Crystal & Space group & Method & Remark & Energy of mixing from CdS and CdTe in the P63mc structure [meV/atom] \\
\hline
Cd4Te3S & Cm & PBE+D3 & doubtful: it includes the strain energy of another functional's geometry & 30.01 \\
Cd2TeS & Cm & PBE+D3 & doubtful: it includes the strain energy of another functional's geometry & 39.90 \\